Calculated properties

Crystal; Symmetry; System; Functional; Remark; Result
layered hexagonal AlN co-doped with 16.7 cat% Mg and 16.7 cat% Sn, held flat; -; stress-free, one quasi-random Al32Mg8Sn8N48 cell; HSE06 on r2SCAN+rVV10 geometries; not checked against measurements; ΔE vs. wurtzite (B4) 222.8 meV per formula unit
tetragonal SnO; -; interstitial H paired with interstitial H, charge +2, C1 symmetry, local vibrational mode: the 5th highest of 6, a bend or wag of H across its bond to O; r2SCAN; the structure may be metastable in r2SCAN; "deuterium isotope shift of the vibrational frequency in the harmonic approximation (both defect H atoms replaced by D) -217.6 cm^-1; ν(H)/ν(D) (harmonic, H → D at both defect H atoms) 1.353; ¹⁶O → ¹⁸O isotope shift of the harmonic frequency for an O atom 0.99 Å from the defect H atom -2.3 cm^-1"
HfO2; Pca2_1; Ta dopant on a Hf site paired with a Mg dopant on a Hf site, charge -2, spin 1/2, about C1 symmetry, nucleus: O with 2 Hf at 2.04 to 2.11 Å and 1 Ta at 2.13 Å, 2.13 Å from the atom with the most spin; HSE06; the electron may be partly the host's own; "smallest-magnitude principal value of the ¹⁷O hyperfine tensor 1.04 MHz; intermediate-magnitude principal value of the ¹⁷O hyperfine tensor 2.02 MHz; principal component of A(¹⁷O) with the largest absolute value -9.26 MHz; core-polarization contribution to the ¹⁷O isotropic hyperfine coupling constant 1.55 MHz"
(1,3-cyclohexadiene)(methylcyclopentadienyl)iridium adsorbed on Ir(111), with a quarter layer of O in fcc hollows (2×2); -; coverage 0.98 per nm², intact; r2SCAN+rVV10; "partly dissociated, with a bond stretched by over 18%; a bond of the surface opens"; "Bader charge on the adsorbate (net, positive for electron loss) 1.06 e; adsorption-induced work function change -1.80 eV"
LiNbO3; R3c; (10-10) surface, LiNbO3-type structure, 13.3 Å slab, relaxed in the 1×1 cell, cut between atomic planes 1.13 Å apart, with O outermost on both sides, on one of the slab's two faces, for the O atom 1.23 Å below the outermost atom; r2SCAN; "a lower magnetic state may have been missed; a lower structure may be missing; may depend on the slab's thickness"; "vertical shift from the bulk lattice site (positive towards the vacuum) -0.13 Å; in-plane shift Δr_∥ from the bulk lattice site 0.61 Å; Bader effective charge Q -1.10 e; closest O-Nb contact 1.776 Å"
MoSi2; I4/mmm; vacancy-mediated K diffusion, on Si's site, paired with a vacancy of Si, rich limits set by the pure elements or spontaneous vacancies, ignoring other compounds; PBEsol on r2SCAN geometries; "the same calculation in r2SCAN missed its lab check; may not be converged with the cell's size; diffusion in real samples may be far faster"; "activation energy of diffusion with equilibrium vacancies, Mo-rich 1.99 eV; activation energy of diffusion with equilibrium vacancies, Si-rich 2.90 eV"
Mo2C; Pbcn; ζ-Fe2N-type structure, axes a < c < b, in tension along [010], other stresses relaxed; r2SCAN; past the first instability in r2SCAN; "energy relative to the unstrained structure at 12.5% tensile strain 177.5 meV atom⁻¹; energy relative to the unstrained structure at 15% tensile strain 239.2 meV atom⁻¹; energy relative to the unstrained structure at 17.5% tensile strain 302.5 meV atom⁻¹; energy relative to the unstrained structure at 20% tensile strain 364.4 meV atom⁻¹"
HfZrO4; Pc; N on O's site next to Y on Zr's site, polar orthorhombic phase, Hf and Zr in alternate (001) planes, charge +3, spin 1/2, on the O site with 1 Hf and 2 Zr at a mean 2.11 Å, about C1 symmetry, nucleus: Zr with 7 O at 2.07 to 2.36 Å, 3.2 Å from the atom with the most spin; DD-PBE0 on HSE06 geometries; -; "e²qQ/h (⁹¹Zr) 34.1 MHz; Voronoi atomic spin population ρ 0.008 electrons"
gas-phase protolysis Rh(hfac)(CO)2 + (CH3)2NNH2 → Rh(CH3N(CH3)NH)(CO)2 + Hhfac; -; Hhfac: hexafluoroacetylacetone (enol), hfac: hexafluoroacetylacetonate; transition-state theory with Eckart tunneling on ωB97M-V//ωB97X-D3(BJ); "this method missed its lab check on rates; a lower saddle may exist; one step's saddle wasn't found in DFT"; "log10 of the per-collision reaction probability at 100 °C in the high-pressure limit -12.3; log10 of the per-collision reaction probability at 200 °C in the high-pressure limit -11.1; log10 of the per-collision reaction probability at 300 °C in the high-pressure limit -10.3; log10 of the per-collision reaction probability at 400 °C in the high-pressure limit -9.7"
a-GaZnO (Ga:Zn = 2:1); -; "O atom (bonded to 2 Ga and 1 Zn; 3.63 Å from the defect) at interstitial H (charge +1; as a hydroxyl; nearest metals Ga at 2.4 Å, Ga at 2.4 Å, Ga at 2.6 Å, Ga at 2.9 Å and Ga at 2.9 Å)"; r2SCAN; "not checked against measurements; a learned potential made the glass; includes a lasting rearrangement of the glass; without the cell's charged background, about 0.2 eV higher per unit of positive charge; with the core hole its sign may differ"; "initial-state O 1s binding energy relative to the average for oxygen in the defect-free film 0.17 eV; initial-state O 1s core-level shift (CLS) from the same atom's binding energy in the pristine structure 0.26 eV"
aqueous etching of the Si–O linkage of the cluster Si(OH)3-OC2H5, a model of deposited SiO2, by HF; -; 3 further explicit waters, etchant at 1 mol/L, associative path; DLPNO-CCSD(T)/CBS//B3LYP-D4 plus ωB97M-V/SMD solvation; "this method missed its lab check; the change with temperature is unreliable"; log10 of the pseudo-first-order Eyring rate constant per bond in s⁻¹ at 80 °C and 1 mol/L etchant 0.3
C2H4 on clean Ti(0001); -; coverage 0.84 per nm², reacted: split into C2H2 (on Ti) and 2 × H (on Ti), 2 C-H bonds opened; RPBE; "the same calculation in r2SCAN+rVV10 missed its lab check; the slab's magnetism is unchecked; other products may be lower"; reaction energy for chemisorption from the gas, with reaction at the surface (negative = exothermic) -3.29 eV
gas-phase reaction TaCl2F3 + HCl → TaCl3F2 + HF; -; -; PBE0-D3(BJ)//ωB97X-D3(BJ); the same calculation in ωB97M-V missed its lab check on transition metals' reaction enthalpies; ΔH of reaction at 298 K 24.1 kJ/mol
α-Al2O3; R-3c; Hf on Al's site next to a vacancy of O, charge -1, spin 1, about C1 symmetry, nucleus: Hf with 5 O at 2.09 to 2.40 Å, part of the defect and with the most spin; HSE06; the ground state is unsure; "Voronoi atomic spin population ρ 0.970 electrons; s-orbital spin population in the atom's PAW sphere 0.006 electrons; net p-electron spin within the atom's projector augmented-wave sphere 0.022 electrons; d-projected spin magnetization within the atom's PAW sphere 0.757 electrons"
NiSi; Pnma; H-O pair, with H interstitial and O substituting off-center for Ni,, MnP type structure, 96-site supercell, 2.32 Å apart, sharing no host neighbours, H beside 1 Ni and 1 Si, O beside 3 Si; PBEsol on rescaled r2SCAN geometries; "not checked against measurements; may include binding to the vacancy beside O"; binding energy (positive for attraction) 0.356 eV
CH3CH2I* → CH2CH2I* + H* on Rh(111) precovered with 3.0 PF3/nm²; -; 1.01 nm² cell; harmonic transition-state theory on r2SCAN+rVV10//rev-vdW-DF2; "the same calculation in rev-vdW-DF2 missed its lab check on clean surfaces' barriers; the slab's lower magnetic state isn't used; further bonds break past the saddle"; "log10 k_fwd (s⁻¹) at 200 °C 4.9; log10 k_fwd (s⁻¹) at 300 °C 6.2; log10 k_fwd (s⁻¹) at 400 °C 7.2"
α-quartz SiO2; P3221; Sn on Si's site next to interstitial Cu, in its lowest form at each charge; DD-r2SCAN; not checked against measurements; "relaxation volume of the defect with charge +2, electron chemical potential at the VBM 12.7 Å3; charge-state +2 relaxation volume, Fermi level pinned to the conduction band edge 54.1 Å3"
α-Bi2Se3; -; Be dopant on a Bi site; HSE06; -; "shortest Be–Se separation, defect charge +1 2.23 Å; displacement of Be from the lattice site in charge state +1 0.91 Å; shortest Be–Se separation, defect charge -1 2.18 Å; displacement of Be from the lattice site in charge state -1 1.02 Å"
Si0.5Ge0.5(100)-2×1 with one H saturating the dangling bond of each dimer atom; -; etch step (*Ge)(*Si)(*SiH)Ge(OH) + H2O(g) → (*Si)(*SiH)Ge(OH)2 + *GeH (H2O breaking the Ge-Ge back bond), at the Ge that starts bonded to O at 1.81, Si at 2.40, Si at 2.47 and Ge at 2.45 Å, whose 2.45 Å bond breaks, 1.22 nm² cell; HSE06-D3(BJ)//r2SCAN+rVV10; "not checked against measurements; one random arrangement of the alloy"; "reactant adsorption energy (negative if bound) -0.46 eV; product energy minus the sum of the isolated reactant energies 0.68 eV"
zinc-blende GaAs; F-43m; Mg on Ga's site next to S on As's site, charge 0, C3v symmetry; HSE06 at r2SCAN's lattice; -; "mean S–Ga distance over 3 neighbors of the defect S atom in a 64-site cell with one k-point 2.447 Å; bond length r(Mg–S) at the defect centre (64-site cell, one-point Brillouin-zone sampling) 2.492 Å"
pristine m-ZrO2(001); -; ordered monolayer of the phosphonic acid C4H11O3P (R-PO(OH)2 → RPO3H* + H*, R = butyl, H* on a surface anion), 2.48 molecules per nm², 2 per cell; BEEF-vdW on rev-vdW-DF2 geometries; "not checked against measurements; the surface may rebuild to a lower form; protons moved, so the layer isn't quite the equation's product; includes a rearrangement of the surface"; energy of reaction per attached molecule starting from the unfunctionalised substrate and the gas (negative if downhill) -2.84 eV
transition state 3 for aqueous-phase rupture of the Si–N bond by HF in a Si(NH2)(OH)2-N(SiH3)2 cluster representing silicon nitride; -; "3 further explicit waters, etchant at 1 mol/L, associative path; at this point: H transfer"; B3LYP-D4/C-PCM; -; "distance between the central Si and the leaving N 2.016 Å; imaginary-mode frequency ν_i (magnitude) 543 cm^-1"
gas-phase reaction InMe2(SiCl3) → InMe2 + SiCl3; -; -; a collision-limit estimate on ωB97M(2)//PBE0-D3(BJ); not checked against measurements; "log10(k∞,max/s⁻¹) at 200 °C -11.7; log10(k∞,max/s⁻¹) at 300 °C -6.3; log10(k∞,max/s⁻¹) at 400 °C -2.5"
gas-phase reaction Al(C2H5)3 + PH3 → Al(C2H5)2(PH2) + C2H6; -; -; PBE0-D3(BJ)//ωB97X-D3(BJ); -; ΔH of reaction at 298 K -67.7 kJ/mol